With r²SCAN, we obtain for Ga5AgCa2 (#63) an intraband plasma frequency of 3.84 eV, a Fermi velocity v_F (rms) of 5.80 ×10⁵ m/s, a ρ_0λ product of 20.7 ×10⁻¹⁶ Ω m², a lowest free-carrier plasma energy of 2.62 eV, a maximum plasma frequency of 4.75 eV and a ρλ along the most favorable axis of 13.8 ×10⁻¹⁶ Ω m².

Calculations on Zn2Sc3 (#123) with r²SCAN yield an intraband plasma frequency of 3.38 eV, a Fermi velocity v_F (rms) of 3.34 ×10⁵ m/s, a ρ_0λ product of 16.4 ×10⁻¹⁶ Ω m², a lowest free-carrier plasma energy of 2.28 eV, a maximum plasma frequency of 3.81 eV and a ρλ along the most favorable axis of 13.2 ×10⁻¹⁶ Ω m².

With r²SCAN, we obtain for Y4AsP2S (#10) an intraband plasma frequency of 3.99 eV, a Fermi velocity v_F (rms) of 8.29 ×10⁵ m/s, a ρ_0λ product of 25.7 ×10⁻¹⁶ Ω m², a lowest free-carrier plasma energy of 3.94 eV, a maximum plasma frequency of 4.03 eV and a ρλ along the most favorable axis of 25.3 ×10⁻¹⁶ Ω m².

Calculations on V3TiC2As2 (#156) with r²SCAN yield an intraband plasma frequency of 3.14 eV, a Fermi velocity v_F (rms) of 3.86 ×10⁵ m/s, a ρ_0λ product of 20.2 ×10⁻¹⁶ Ω m², a lowest free-carrier plasma energy of 3.06 eV, a maximum plasma frequency of 3.29 eV and a ρλ along the most favorable axis of 18.7 ×10⁻¹⁶ Ω m².

Calculations on Al4Ag6Ca (#187) with r²SCAN yield an intraband plasma frequency of 5.65 eV, a Fermi velocity v_F (rms) of 8.21 ×10⁵ m/s, a ρ_0λ product of 13.6 ×10⁻¹⁶ Ω m², a lowest free-carrier plasma energy of 5.18 eV, a maximum plasma frequency of 6.49 eV and a ρλ along the most favorable axis of 10.8 ×10⁻¹⁶ Ω m².

With r²SCAN, we obtain for Ir3RhLa2Si4 (#115) an intraband plasma frequency of 4.07 eV, a Fermi velocity v_F (rms) of 5.87 ×10⁵ m/s, a ρ_0λ product of 18.6 ×10⁻¹⁶ Ω m², a lowest free-carrier plasma energy of 3.28 eV, a maximum plasma frequency of 5.30 eV and a ρλ along the most favorable axis of 11.7 ×10⁻¹⁶ Ω m².

Calculations on Zn4TaTi (#47) with r²SCAN yield an intraband plasma frequency of 3.12 eV, a Fermi velocity v_F (rms) of 3.44 ×10⁵ m/s, a ρ_0λ product of 18.6 ×10⁻¹⁶ Ω m², a lowest free-carrier plasma energy of 2.20 eV, a maximum plasma frequency of 4.36 eV and a ρλ along the most favorable axis of 10.7 ×10⁻¹⁶ Ω m².

Calculations on Ru5Sc6Ge (#71) with r²SCAN yield an intraband plasma frequency of 3.93 eV, a Fermi velocity v_F (rms) of 5.65 ×10⁵ m/s, a ρ_0λ product of 18.9 ×10⁻¹⁶ Ω m², a lowest free-carrier plasma energy of 2.78 eV, a maximum plasma frequency of 5.25 eV and a ρλ along the most favorable axis of 11.4 ×10⁻¹⁶ Ω m².

With r²SCAN, we obtain for Zn3IrNi2Zr3 (#189) an intraband plasma frequency of 3.33 eV, a Fermi velocity v_F (rms) of 3.25 ×10⁵ m/s, a ρ_0λ product of 15.5 ×10⁻¹⁶ Ω m², a lowest free-carrier plasma energy of 3.28 eV, a maximum plasma frequency of 3.41 eV and a ρλ along the most favorable axis of 14.7 ×10⁻¹⁶ Ω m².

With r²SCAN, we obtain for CuSi2P3 (Imm2) an intraband plasma frequency of 0.60 eV, a Fermi velocity v_F (rms) of 2.22 ×10⁵ m/s, a ρ_0λ product of 347 ×10⁻¹⁶ Ω m², a lowest free-carrier plasma energy of 0.34 eV, a maximum plasma frequency of 0.92 eV and a ρλ along the most favorable axis of 164 ×10⁻¹⁶ Ω m².

Calculations on Zn13Ba (#226) with r²SCAN yield an intraband plasma frequency of 3.55 eV, a Fermi velocity v_F (rms) of 6.82 ×10⁵ m/s and a ρ_0λ product of 29.3 ×10⁻¹⁶ Ω m².

With r²SCAN, we obtain for Cu3Ag (P-1) an intraband plasma frequency of 8.37 eV, a Fermi velocity v_F (rms) of 11.2 ×10⁵ m/s, a ρ_0λ product of 8.04 ×10⁻¹⁶ Ω m², a lowest free-carrier plasma energy of 8.06 eV, a maximum plasma frequency of 8.56 eV and a ρλ along the most favorable axis of 7.70 ×10⁻¹⁶ Ω m².

Calculations on Ga3Ag5Ca2 (#36) with r²SCAN yield an intraband plasma frequency of 3.61 eV, a Fermi velocity v_F (rms) of 5.27 ×10⁵ m/s, a ρ_0λ product of 21.2 ×10⁻¹⁶ Ω m², a lowest free-carrier plasma energy of 2.52 eV, a maximum plasma frequency of 4.48 eV and a ρλ along the most favorable axis of 14.4 ×10⁻¹⁶ Ω m².

Calculations on Y3MgAgAu2Cd2 (Amm2) with r²SCAN yield an intraband plasma frequency of 4.01 eV, a Fermi velocity v_F (rms) of 4.46 ×10⁵ m/s, a ρ_0λ product of 15.4 ×10⁻¹⁶ Ω m², a lowest free-carrier plasma energy of 3.46 eV, a maximum plasma frequency of 4.91 eV and a ρλ along the most favorable axis of 9.61 ×10⁻¹⁶ Ω m².

Calculations on NiTi3Si3 (#12) with r²SCAN yield an intraband plasma frequency of 2.25 eV, a Fermi velocity v_F (rms) of 2.20 ×10⁵ m/s, a ρ_0λ product of 22.7 ×10⁻¹⁶ Ω m², a lowest free-carrier plasma energy of 2.01 eV, a maximum plasma frequency of 2.50 eV and a ρλ along the most favorable axis of 20.3 ×10⁻¹⁶ Ω m².

With r²SCAN, we obtain for Ca3Pd2As4 (C2/m) an intraband plasma frequency of 2.49 eV, a Fermi velocity v_F (rms) of 4.46 ×10⁵ m/s, a ρ_0λ product of 37.4 ×10⁻¹⁶ Ω m², a lowest free-carrier plasma energy of 1.31 eV, a maximum plasma frequency of 3.03 eV and a ρλ along the most favorable axis of 27.6 ×10⁻¹⁶ Ω m².

Calculations on PdCa2SrBa (#123) with r²SCAN yield an intraband plasma frequency of 2.88 eV, a Fermi velocity v_F (rms) of 4.59 ×10⁵ m/s, a ρ_0λ product of 28.7 ×10⁻¹⁶ Ω m², a lowest free-carrier plasma energy of 2.87 eV, a maximum plasma frequency of 2.89 eV and a ρλ along the most favorable axis of 27.5 ×10⁻¹⁶ Ω m².

With r²SCAN, we obtain for AgPd2Ca (#123) an intraband plasma frequency of 5.30 eV, a Fermi velocity v_F (rms) of 8.35 ×10⁵ m/s, a ρ_0λ product of 15.5 ×10⁻¹⁶ Ω m², a lowest free-carrier plasma energy of 5.23 eV, a maximum plasma frequency of 5.33 eV and a ρλ along the most favorable axis of 15.1 ×10⁻¹⁶ Ω m².

With r²SCAN, we obtain for Ir2Nb2Y (#139) an intraband plasma frequency of 4.20 eV, a Fermi velocity v_F (rms) of 4.57 ×10⁵ m/s, a ρ_0λ product of 13.8 ×10⁻¹⁶ Ω m², a lowest free-carrier plasma energy of 3.81 eV, a maximum plasma frequency of 4.38 eV and a ρλ along the most favorable axis of 13.0 ×10⁻¹⁶ Ω m².

Calculations on Ir5Hf2Si3 (#36) with r²SCAN yield an intraband plasma frequency of 2.11 eV, a Fermi velocity v_F (rms) of 2.89 ×10⁵ m/s, a ρ_0λ product of 33.9 ×10⁻¹⁶ Ω m², a lowest free-carrier plasma energy of 1.32 eV, a maximum plasma frequency of 2.49 eV and a ρλ along the most favorable axis of 23.6 ×10⁻¹⁶ Ω m².

With r²SCAN+rVV10, we obtain for orthorhombic CuTe an intraband plasma frequency of 5.26 eV, a Fermi velocity v_F (rms) of 8.17 ×10⁵ m/s, a ρ_0λ product of 15.9 ×10⁻¹⁶ Ω m², a lowest free-carrier plasma energy of 1.20 eV, a maximum plasma frequency of 7.65 eV and a ρλ along the most favorable axis of 9.00 ×10⁻¹⁶ Ω m².

With r²SCAN, we obtain for Ga4Cu3Ca (#123) an intraband plasma frequency of 6.86 eV, a Fermi velocity v_F (rms) of 9.26 ×10⁵ m/s, a ρ_0λ product of 10.2 ×10⁻¹⁶ Ω m², a lowest free-carrier plasma energy of 5.03 eV, a maximum plasma frequency of 7.61 eV and a ρλ along the most favorable axis of 8.43 ×10⁻¹⁶ Ω m².

With r²SCAN, we obtain for ZnScSb2 (#8) an intraband plasma frequency of 5.31 eV, a Fermi velocity v_F (rms) of 7.73 ×10⁵ m/s, a ρ_0λ product of 14.5 ×10⁻¹⁶ Ω m², a lowest free-carrier plasma energy of 3.51 eV, a maximum plasma frequency of 6.65 eV and a ρλ along the most favorable axis of 9.61 ×10⁻¹⁶ Ω m².

Calculations on AlCa12Sr3 (#123) with r²SCAN yield an intraband plasma frequency of 2.43 eV, a Fermi velocity v_F (rms) of 3.29 ×10⁵ m/s, a ρ_0λ product of 30.6 ×10⁻¹⁶ Ω m², a lowest free-carrier plasma energy of 2.08 eV, a maximum plasma frequency of 2.58 eV and a ρλ along the most favorable axis of 28.1 ×10⁻¹⁶ Ω m².

Calculations on Rh7Y4As6 (#229) with r²SCAN yield an intraband plasma frequency of 2.82 eV, a Fermi velocity v_F (rms) of 3.60 ×10⁵ m/s and a ρ_0λ product of 22.9 ×10⁻¹⁶ Ω m².

Calculations on Ni2SrP4 (#139) with r²SCAN yield an intraband plasma frequency of 3.38 eV, a Fermi velocity v_F (rms) of 5.07 ×10⁵ m/s, a ρ_0λ product of 22.8 ×10⁻¹⁶ Ω m², a lowest free-carrier plasma energy of 3.19 eV, a maximum plasma frequency of 3.47 eV and a ρλ along the most favorable axis of 22.5 ×10⁻¹⁶ Ω m².

Calculations on RuZrC (#189) with r²SCAN yield an intraband plasma frequency of 4.22 eV, a Fermi velocity v_F (rms) of 4.35 ×10⁵ m/s, a ρ_0λ product of 12.5 ×10⁻¹⁶ Ω m², a lowest free-carrier plasma energy of 1.92 eV, a maximum plasma frequency of 6.78 eV and a ρλ along the most favorable axis of 4.96 ×10⁻¹⁶ Ω m².

With r²SCAN+rVV10, we obtain for Sn2CaSrAs2 (#99) an intraband plasma frequency of 4.17 eV, a Fermi velocity v_F (rms) of 8.35 ×10⁵ m/s, a ρ_0λ product of 26.4 ×10⁻¹⁶ Ω m², a lowest free-carrier plasma energy of 1.97 eV, a maximum plasma frequency of 4.92 eV and a ρλ along the most favorable axis of 20.1 ×10⁻¹⁶ Ω m².

Calculations on Co9LaSi4 (#140) with r²SCAN yield an intraband plasma frequency of 2.25 eV, a Fermi velocity v_F (rms) of 2.53 ×10⁵ m/s, a ρ_0λ product of 28.4 ×10⁻¹⁶ Ω m², a lowest free-carrier plasma energy of 2.21 eV, a maximum plasma frequency of 2.34 eV and a ρλ along the most favorable axis of 26.2 ×10⁻¹⁶ Ω m².

With r²SCAN, we obtain for AuMg11Sr (#12) an intraband plasma frequency of 4.73 eV, a Fermi velocity v_F (rms) of 6.56 ×10⁵ m/s, a ρ_0λ product of 15.6 ×10⁻¹⁶ Ω m², a lowest free-carrier plasma energy of 4.57 eV, a maximum plasma frequency of 5.02 eV and a ρλ along the most favorable axis of 14.9 ×10⁻¹⁶ Ω m².

With r²SCAN, we obtain for Pt2PdAgO6 (#65) an intraband plasma frequency of 1.89 eV, a Fermi velocity v_F (rms) of 2.55 ×10⁵ m/s, a ρ_0λ product of 36.9 ×10⁻¹⁶ Ω m², a lowest free-carrier plasma energy of 1.72 eV, a maximum plasma frequency of 2.20 eV and a ρλ along the most favorable axis of 28.1 ×10⁻¹⁶ Ω m².

With r²SCAN, we obtain for Ni17Ca2 (#166) an intraband plasma frequency of 3.66 eV, a Fermi velocity v_F (rms) of 2.64 ×10⁵ m/s, a ρ_0λ product of 13.0 ×10⁻¹⁶ Ω m², a lowest free-carrier plasma energy of 3.51 eV, a maximum plasma frequency of 3.94 eV and a ρλ along the most favorable axis of 10.9 ×10⁻¹⁶ Ω m².